Computed values

[DD-PBE0 on HSE06 geometries] diamond cubic Si [Fd-3m], Au on Si's site next to B on Si's site, charge +1, spin 1/2, about C3v symmetry, nucleus: Si with 3 Si at 2.35 to 2.37 Å and 1 Au at 2.51 Å, 4.09 Å from the atom with the most spin, mean of 3 alike (remark: sensitive to the k-mesh; rough, as it's sensitive to the k-mesh; the isotropic part lacks core polarization): ²⁹Si isotropic hf coupling (Axx + Ayy + Azz)/3 = -13.5 MHz, axial component b of the ²⁹Si hyperfine tensor (A∥ = a + 2b) = -4.10 MHz
[scalar-relativistic CCSD(T)] free pair of neutral helium and xenon atoms, lowest state identified, spin-unrestricted SCF (remark: unlike r2SCAN's): net number of unpaired spins at a separation of 0.45 Å = 2
[LAK on r2SCAN geometries] amorphous InGaZnO4, O atom (neighbours Ga at 1.84 Å (which has 3 O), Zn at 1.95 Å (4 O), Zn at 2.09 Å (4 O), In at 2.56 Å (6 O); 3.19 Å from the defect) at an O vacancy (charge +1; the missing O was bonded to 1 Ga and 2 Zn; nearest metals Ga at 1.7 Å, Zn at 2.1 Å, Zn at 2.4 Å, Ga at 3.2 Å and Ga at 3.4 Å) (remark: not checked against measurements; a learned potential made the glass; it may ionize in a larger cell; this form is never the stable one in HSE06): isotropic ¹⁷O hyperfine constant a_iso = -56.5 MHz, smallest-magnitude principal component of the oxygen-17 hyperfine interaction = -45.5 MHz, ¹⁷O HFC tensor principal value of intermediate magnitude = -45.8 MHz, principal ¹⁷O hyperfine coupling constant of largest magnitude = -78.1 MHz
[ωB97M-V/SMD//B3LYP-D4] second intermediate formed during Si–N scission of Si(NH2)2(OH)-NHSiH3 (Si3N4 cluster model) by aqueous HF, 3 further explicit waters, etchant at 1 mol/L, associative path; at this point: adduct: Wiberg bond index of the Si–N bond to the leaving group = 0.75, partial charge on the central Si from IAO population analysis = 1.77 e, q_IAO(leaving N) = -1.19 e
[r2SCAN+rVV10] MeCHO adsorbed on amorphous SiO2 with 4.1 Si-CH3 per nm², coverage 0.69 per nm², intact (remark: one small patch, and a learned potential made the glass; at best metastable, as a reacted form is lower in r2SCAN+rVV10): distortion energy of the surface on adsorption = 0.02 eV, energy cost of distorting the adsorbate from its free geometry to its adsorbed geometry = 0.00 eV, ΔE_int of the deformed adsorbate and slab = -0.50 eV, nonlocal correlation contribution to the adsorption energy (dispersion) = -0.25 eV
[harmonic transition-state theory on r2SCAN+rVV10//rev-vdW-DF2] Al(CH3CH(CH2)CH3)2* + Ta(CH3)3Cl2* → Al(CH3CH(CH2)CH3)2Cl* + Ta(CH3)3Cl* on the Al-terminated Al3Ta(110) surface (remark: the same calculation in rev-vdW-DF2 missed its lab check on barriers; an adsorbed state has a lower form, perhaps behind a barrier; a lower minimum lies just before the saddle; further bonds break past the saddle): log10 of the forward rate coefficient in s⁻¹ per surface site at 200 °C, for unit coverages of the reactants = 13.0, log10 of the forward rate coefficient in s⁻¹ per surface site at 300 °C, for unit coverages of the reactants = 13.1, log10 of the forward rate coefficient in s⁻¹ per surface site at 400 °C, for unit coverages of the reactants = 13.1
[RPBE ΔSCF on r2SCAN+rVV10 geometries] bare NiSi (010) substrate (Pnma axes, b < a, c), C atom (bonded to O and Co, and to Si of the surface) of intact adsorbed CoCp(CO)2, surface coverage 0.89 nm⁻² (remark: its lab check passed, but had no case like this; the thin slab distorts; the surface is metastable, as it has a lower form; partly dissociated, with a bond stretched by over 18%; a bond of the surface opens): C 1s binding energy (referenced to the Fermi level, calibrated to one measured line) = 285.39 eV
[B3LYP-D4/C-PCM] second transition state in the aqueous cleavage of the Si-O bond of Si(OCH3)2(CH2CH2CH3)-OCH3 by acid hydrolysis with H3O⁺, 3 further explicit waters, etchant at 1 mol/L, associative path; at this point: Si-O breaks and H transfer: Si-O bond distance (bond to the leaving group) = 2.221 angstrom, magnitude of the unstable-mode frequency = 40 1/cm
[LAK on r2SCAN geometries] amorphous phase of In-Ga-Zn-O with 1:4:1 cation stoichiometry, Ga atom (bonded to 4 O and 1 H; to 5 O without the defect; 1.97 Å from the defect) at an O vacancy holding one H (charge +1; as H on metal; the missing O was bonded to 3 Ga; nearest metals Ga at 1.8 Å, Ga at 2.0 Å, Ga at 2.2 Å, Ga at 3.1 Å and Zn at 3.1 Å) (remark: such values missed their lab check; a learned potential made the glass): nuclear quadrupole coupling constant C_Q of ⁷¹Ga = 20.0 MHz
[transition-state theory with Eckart tunneling on PW6B95-D3(BJ)//ωB97X-D3(BJ)] the gas-phase abstraction Al(CH3)3 + OH → Al(CH2)(CH3)2 + H2O (remark: in ωB97M-V at 300 °C it's limited by collisions, so only an upper bound; overstated, as the saddle lies below the reactants; the pair may be trapped as a complex): log10(k∞/cm³ molecule⁻¹ s⁻¹) at 100 °C = -9.2, log10(k∞/cm³ molecule⁻¹ s⁻¹) at 200 °C = -9.2, log10(k∞/cm³ molecule⁻¹ s⁻¹) at 300 °C = -9.1, log10(k∞/cm³ molecule⁻¹ s⁻¹) at 400 °C = -9.1
[r2SCAN+rVV10] amorphous Ga2O3, reaction Ga-O + H2O → Ga-OH + H-O of one molecule with one Ga-O bond, at one 1.89 Å bond picked for a low transition state, with the attacked Ga bonded to 5 O, and the leaving O to 3 Ga at angles of 103° and 118° to the bond (remark: a learned potential made the glass; rough, as the saddle's unstable mode wasn't resolved): ΔZPE‡ relative to the separated gas molecule and glass host = 0.03 eV
[HSE06 at r2SCAN's lattice] c-In2O3, (C_O–C_O) defect complex, charge +4, C1 symmetry, local vibrational mode: the 2nd highest of 6 found about its light atoms (remark: its lab check passed, but had no case like this; further local modes may be missing): harmonic frequency ω = 1261 1/cm
[r2SCAN+rVV10] zinc blende ZnO with Li on 25% of the cation sites and Sc on 25% of the cation sites, stress-free, one quasi-random Zn24Li12Sc12O48 cell (remark: not checked against measurements): a = 4.570 angstrom
[r²SCAN] P-for-Cu substitution at the (112)[1-10] symmetric tilt grain boundary in the θ phase CuAl2, substituting for Cu on the boundary plane, one solute atom per 0.83 nm² (remark: not checked against measurements): segregation energy E_seg (zero: solute substituting in bulk CuAl2, negative: bound) = -0.15 eV
[HSE] zinc-blende GeSi [F-43m], Cu on Ge's site (remark: this method missed its lab check on levels): E_ZPL (hole capture, initial charge -2) = 0.66 eV, relaxation energy E_rel (hole capture, initial charge -2) = 0.12 eV, average phonon energy for hole capture in charge state -2 = 36 meV, lower-bound Huang-Rhys factor for capture of a hole by the defect with charge -2 = 3.2, classical hole capture barrier (q = -2) = 0.63 eV, free-to-bound emission peak (radiative hole capture, initial q = -2) = 0.54 eV
[r2SCAN with HSE06 band edges] ordered Hf0.5Zr0.5O2 [P-1, no. 2], Bi_Zr, ordered alloy, at the chemical-potential limit that minimizes the defect formation energy, μ_Bi = -1.56 eV and μ_Zr = -9.04 eV referenced to the elements (remark: not checked against measurements): charge-state +1 formation energy (EF at the VB maximum) = -0.40 eV, charge-state 0 formation energy (EF at the VB maximum) = 1.55 eV, charge-state -1 formation energy (EF at the VB maximum) = 3.48 eV, formation energy with the Fermi level at midgap = 0.79 eV
[GGA-PBEsol] Hf0.5Zr0.5O2:(Ga,V) in the polar Pca2₁ phase, on 9.38% and 9.38% of cation sites respectively, fully relaxed, single Hf13Zr13Ga3V3O64 SQS (remark: not checked against measurements): computed VBM–CBM gap (counting any defect levels) = 1.91 eV
[CCSD(T)//ωB97X-D3(BJ)] gas-phase dissociation TaCl(NMe2) → TaCl + NMe2 (remark: not checked against measurements; a ground state's spin is unsure): energy required to break the bond at T = 0 K = 4.29 eV
[r²SCAN] 4H-SiC [P63mc], Cl on C's site next to a vacancy of C, on the hexagonal site of C and the hexagonal site of C, net spin 0 μB at charge +1 and 1 μB at charge 0: configuration coordinate displacement ΔQ for the +1/0 transition = 1.45 amu^½ Å, peak atomic displacement for the +1/0 charge-state pair = 0.25 angstrom
[r²SCAN] amorphous phase of In-Ga-Zn-O with 1:3:6 cation stoichiometry, O atom (bonded to 2 In, 1 Ga and 1 Zn; 3.23 Å from the defect) at an O vacancy (charge +2; the missing O was bonded to 1 In and 2 Zn; nearest metals In at 2.1 Å, Zn at 2.3 Å, Zn at 3.0 Å, Ga at 3.3 Å and Zn at 3.4 Å) (remark: not checked against measurements; a learned potential made the glass; without the cell's charged background, about 0.2 eV higher per unit of positive charge; with the core hole its sign may differ): initial-state O 1s binding energy relative to the average for oxygen in the defect-free film = 0.85 eV, O 1s binding energy shift in the initial-state approximation, relative to the same atom without the defect = 0.20 eV
[r2SCAN+rVV10] C in place of N at the 180° domain wall on (21-30) in wurtzite AlN, an IDB* with a kink every 2½ cells, whose step moves those kinks, at -2% biaxial strain across the polar axis, charge -1, one defect per 81 Å² of wall (remark: not checked against measurements; uncorrected for its images' field, which can attract the wall): defect–domain-wall binding energy (positive = attractive) = 0.015 eV, absolute energy difference between the two domains = 0.000 eV
[r2SCAN + Kubo-Greenwood on PBEsol geometries] a-Mo54Si36O10, melt-quench model, fixed atomic positions (remark: this method missed its lab check on glasses; a learned potential made the glass): ρ_res = 198 μΩ·cm
[DD-RSH-CAM] 2H-MoSe2, P_i (remark: a lower state may be missing; this method missed its lab check on levels): ZPL (e⁻ capture at q = 0) = 1.01 eV, dFC (electron capture, initial charge state 0) = 0.09 eV, average phonon energy ⟨ħω⟩ for electron trapping at a defect of charge 0 = 29 meV, Huang–Rhys factor S (lower bound, electron capture, q = 0) = 3.0, classical barrier for nonradiative electron capture in the 0 charge state = 2.51 eV, peak emission energy Eem for electron capture at charge 0 (if radiative) = 0.93 eV
[PBE0-D3(BJ)] the gas-phase reaction TaH3Cp2 → TaH3Cp + Cp (remark: not checked against measurements): enthalpy change for the reaction at 298 K = 463.1 kJ/mol, reaction entropy at 298 K and 1 bar = 237 J/(mol K)